PET-OMat-S (machine-learned potential) predicts that CdMnAsCl (R3m, #160) (-1% isotropic strain within the (101̄0) plane) (remark: not the ground state) has a strain energy per atom of 0.622 meV atom⁻¹ and an avg. in-plane stress (+ = tension) of -0.344 GPa.

PET-MAD-S 1.6 (machine-learned potential) predicts that Ga2AlP3 (I-4m2) (-0.8% biaxial strain in the (001) plane) has a strain energy per atom of 1.040 meV atom⁻¹ and an avg. in-plane stress (+ = tension) of -1.034 GPa.

GGA-PBEsol gives LaSO (Cmce, #64) (+1.5% [100] uniaxial strain) a strain energy per atom of 1.490 meV atom⁻¹ and a stress along the uniaxial loading direction (positive for tension) of 1.694 GPa.

rigid-ion Morse (force field) predicts that rutile-type ZrO₂ (-2.25% (001) biaxial strain, out-of-plane dimension fixed) has a strain energy per atom of 25.19 meV atom⁻¹ and an avg. in-plane stress (+ = tension) of -14.82 GPa.

GGA-PBEsol predicts that HfO2 (P42/nmc) (-1% uniaxial strain along [001]) has a strain energy per atom of 1.245 meV atom⁻¹ and a stress along the uniaxial loading direction (positive for tension) of -3.367 GPa.

GGA-PBEsol gives GeSi3O8 (P-4) (+2% uniaxial strain along [100]) a strain energy per atom of 0.706 meV atom⁻¹ and a stress along the uniaxial loading direction (positive for tension) of 1.157 GPa.

PET-OMat-S (machine-learned potential) predicts that IrPtSi2 (P21/m) (-1.2% biaxial strain in the (001) plane) has a strain energy per atom of 4.730 meV atom⁻¹ and an avg. in-plane stress (+ = tension) of -4.408 GPa.

PET-OMat-S (machine-learned potential) predicts that CuPt-ordered In₀.₅Ga₀.₅Sb (-2.25% isotropic strain within the (0001) plane) has a strain energy per atom of 9.336 meV atom⁻¹ and an avg. in-plane stress (+ = tension) of -2.048 GPa.

CHGNet 0.3.0 (machine-learned potential) predicts that ScAl₃O₆ (Cm, #8) (+2.4% isotropic strain within the (100) plane) has a strain energy per atom of 8.974 meV atom⁻¹ and an avg. in-plane stress (+ = tension) of 5.444 GPa.

bond-order (force field) gives CdTe (-0.5% [111] uniaxial strain) a strain energy per atom of 0.134 meV atom⁻¹ and a stress along the uniaxial loading direction (positive for tension) of -0.251 GPa.

rigid-ion Morse (force field) gives ordered Zr₀.₅Ti₀.₅O₂ (Pmn2₁, #31) (+1.6% isotropic strain within the (010) plane) a strain energy per atom of 5.019 meV atom⁻¹ and an avg. in-plane stress (+ = tension) of 2.555 GPa.

LDA predicts that an atomically thin sheet of MgSn₂O₃ (uniaxial ε = +2% along the shortest lattice translation) has a strain energy per atom of 3.416 meV atom⁻¹ and a uniaxial stress as force per unit width (positive for tension) of 1.644 N/m.

PET-OMat-S (machine-learned potential) predicts that Sn₅Ge₅Si₂ (Cm, #8) (+3.6% shear, axes [100] and [010]) has a strain energy per atom of 4.241 meV atom⁻¹ and a shear stress of 1.343 GPa.

MACE-MPA-0 (machine-learned potential) predicts that KNaTaNbO₆ (Pmmm, #47) (-0.8% isotropic strain within the (100) plane) has a strain energy per atom of 2.235 meV atom⁻¹ and an avg. in-plane stress (+ = tension) of -3.513 GPa.

PBE+D3(BJ) predicts that Ti2N2ClBr (Pmm2) (+1.5% biaxial strain in the (001) plane) has a strain energy per atom of 5.548 meV atom⁻¹ and an avg. in-plane stress (+ = tension) of 3.439 GPa.

RPBE predicts that cubic BaZrO₃ (+1% [111] uniaxial strain) has a strain energy per atom of 0.950 meV atom⁻¹ and a stress along the uniaxial loading direction (positive for tension) of 2.035 GPa.